{"formula": "ScAgCr2O8 (scandium silver chromium oxide)", "sg": "I-4m2, no. 119", "case": "Nb-on-Cr substitution (Nb_Cr) (site 2 of 2), 1 in 6", "xc": "r²SCAN+rVV10", "total magnetization of the cell [μ_B]": 1, "largest local spin magnetic moment μ_spin [μ_B]": 0.283}
{"formula": "Na2LiScCl6 (sodium lithium scandium chloride)", "sg": "R3, no. 146", "case": "Sr-on-Na substitution (Sr_Na) (site 2 of 2), 1 in 6", "xc": "vdW-DF-cx", "total magnetization of the cell [μ_B]": 1, "largest local spin magnetic moment μ_spin [μ_B]": 0.397}
{"formula": "Ruddlesden–Popper Ba3Sn2O7", "case": "Bi-on-Sn substitution (Bi_Sn), 1 in 4", "xc": "LDA", "remark": "doubtful", "total magnetization of the cell [μ_B]": 0.341, "largest local spin magnetic moment μ_spin [μ_B]": 0.067}
{"formula": "BiCrS3 (bismuth chromium sulfide)", "sg": "P-1, no. 2", "case": "Ti-on-Bi substitution (Ti_Bi), 1 in 6", "xc": "B3PW91", "total magnetization of the cell [μ_B]": 19, "largest local spin magnetic moment μ_spin [μ_B]": 3.156}
{"formula": "RaMnTeO6", "sg": "P312, no. 149", "case": "neutral Mn self-interstitial (Mn_i), 27-atom cell", "xc": "PBEsol+U", "total magnetization of the cell [μ_B]": 16, "largest local spin magnetic moment μ_spin [μ_B]": 4.520}
{"formula": "Sr3SiO5 (tristrontium silicate)", "sg": "P4/ncc, no. 130", "case": "H-on-O substitution (H_O) (5-fold site), 1 in 20", "xc": "r²SCAN", "total magnetization of the cell [μ_B]": 1, "largest local spin magnetic moment μ_spin [μ_B]": 0.064}
{"formula": "ordered Cd0.2Zn0.8Se0.4Te0.6", "sg": "Cm, no. 8", "case": "Bi-on-Te substitution (Bi_Te) (next to 3 Cd and 1 Zn), 1 in 9", "xc": "SOGGA", "remark": "doubtful: the moment doesn't fit the electron count, so bands are partly filled on this k-mesh", "total magnetization of the cell [μ_B]": 0.598, "largest local spin magnetic moment μ_spin [μ_B]": 0.133}
{"formula": "SO3 (sulphur trioxide)", "sg": "P21/c, no. 14", "case": "Sb-on-S substitution (Sb_S), 12.5% Sb", "xc": "r²SCAN-L", "total magnetization of the cell [μ_B]": 1, "largest local spin magnetic moment μ_spin [μ_B]": 0.657}
{"formula": "delafossite YCuO2", "sg": "R-3m, no. 166", "case": "Pb-on-Y substitution (Pb_Y), 1 in 7", "xc": "SCAN", "total magnetization of the cell [μ_B]": 1, "largest local spin magnetic moment μ_spin [μ_B]": 0.124}
{"formula": "Sr4PbS5", "sg": "I4/mmm", "case": "Sb substituting for S (next to 6 Sr), 1 in 25", "xc": "HLE17", "total magnetization of the cell [μ_B]": 1, "largest local spin magnetic moment μ_spin [μ_B]": 0.329}
{"formula": "Ba4Bi2O (barium bismuth oxide)", "sg": "P21/m, no. 11", "case": "neutral Ba monovacancy (V_Ba) (site 3 of 3), 28-atom cell", "xc": "r²SCAN+D3(BJ)", "remark": "doubtful: the moment doesn't fit the electron count, so bands are partly filled on this k-mesh", "total magnetization of the cell [μ_B]": 1.006, "largest local spin magnetic moment μ_spin [μ_B]": 0.287}
{"formula": "CsCaI3 (cesium calcium iodide)", "sg": "R-3c, no. 167", "case": "neutral I monovacancy (V_I), 30-atom cell", "xc": "PBEsol", "total magnetization of the cell [μ_B]": 1, "largest local spin magnetic moment μ_spin [μ_B]": 0.086}
{"formula": "MnBi2Te4", "sg": "P-1", "case": "neutral Bi-on-Te antisite (site 3 of 4), 28-atom cell", "xc": "optPBE-vdW", "remark": "not the ground state", "total magnetization of the cell [μ_B]": 19, "largest local spin magnetic moment μ_spin [μ_B]": 4.180}
{"formula": "fergusonite lanthanum niobate", "sg": "C2/c, no. 15", "case": "Ru-on-Nb substitution (Ru_Nb), 25% Ru", "xc": "MN15-L", "total magnetization of the cell [μ_B]": 1, "largest local spin magnetic moment μ_spin [μ_B]": 0.741}
{"formula": "Q-phase sodium niobate", "case": "neutral O monovacancy (V_O) (site 2 of 4), 40-atom cell", "xc": "DD-r²SCANH", "remark": "doubtful", "total magnetization of the cell [μ_B]": 0.000}
{"formula": "SbBrCl3", "sg": "P1", "case": "Te substituting for Br (site 1 of 2), 1 in 6", "xc": "LDA", "total magnetization of the cell [μ_B]": 1, "largest local spin magnetic moment μ_spin [μ_B]": 0.722}